Simulation summary

Compound, Space group, Case, Functional, Remark, Relative spectral weight of the magnetic ions at the poorer edge of that gap [%]
cubic Tl₄MnBr₆, "Im3̄m, #229", -, PBEsol+DMFT at 600 K, -, 0.0
MnVO3, P-1, "double counting: following, kelvin: 600", PBEsol+DMFT at 600 K, -, 82
Pr2Ti2O3Se2, I4/mmm, "double counting: following, kelvin: 600", PBEsol+DMFT at 600 K, 4f levels left out, 0.0
orthorhombic KNaMnO₂, "Cccm, #66", -, PBEsol+DMFT at 600 K, -, 0.0
La2YMn3P3O3, Pmmn, "double counting: following, kelvin: 600", PBEsol+DMFT at 600 K, -, 36
LiMnRuBr6, P312, -, PBEsol+DMFT at 600 K, -, 77
monoclinic Sr₃Fe₃O₈, "Cm, #8", "double counting: following, kelvin: 600", PBEsol+DMFT at 600 K, -, 12
monoclinic Ba₂MnRhO₆, "C2/m, #12", "double counting: following, kelvin: 600", PBEsol+DMFT at 600 K, -, 0.0
monoclinic Na₂MnTcO₄, "P2/m, #10", "double counting: following, kelvin: 600", PBEsol+DMFT at 600 K, -, 64
monoclinic Li₄CoSnO₆, "C2, #5", "double counting: following, kelvin: 600", PBEsol+DMFT at 600 K, -, 75
O1-CoO2, P-3m1, "double counting: following, kelvin: 600", PBEsol+DMFT at 600 K, -, 0.0
monoclinic LiNiFe₄O₈, "C2/m, #12", "double counting: following, kelvin: 600", PBEsol+DMFT at 600 K, -, 0.0
monoclinic KNiO₂, "C2/m, #12", "double counting: following, kelvin: 600", PBEsol+DMFT at 600 K, -, 49
orthorhombic Li₂FeSe₂, "Ibam, #72", "double counting: following, kelvin: 600", PBEsol+DMFT at 600 K, -, 75
CoNbI6, Pc, "double counting: following, kelvin: 600", PBEsol+DMFT at 600 K, -, 1
monoclinic Li₂CoO₃, "C2/m, #12", "double counting: following, kelvin: 600", PBEsol+DMFT at 600 K, -, 76
orthorhombic Na₂CoS₂, "Ibam, #72", "double counting: following, kelvin: 600", PBEsol+DMFT at 600 K, -, 70
scheelite-type YCrO₄, -, "double counting: following, kelvin: 600", PBEsol+DMFT at 600 K, -, 0.0
orthorhombic CsMnVSe₃, "Cmcm, #63", "double counting: following, kelvin: 600", PBEsol+DMFT at 600 K, -, 0.0
VCl4, P2/c, "double counting: following, kelvin: 600", PBEsol+DMFT at 600 K, -, 0.0